Computed values

Calculations on the (010) surface plane of orthorhombic InGa2As3 (space group Imm2) (film thickness 6.2 Å) with HSE03 yield a conduction band minimum below the vacuum level of 4.76 eV.

Calculations on neutral Sb_As (next to 4 In) in trigonal InAlAsSb (space group P3m1) (36-atom host supercell, chemical potentials taken from the elemental phases) with PET-OMat-S (machine-learned potential) yield an E_f of 0.38 eV.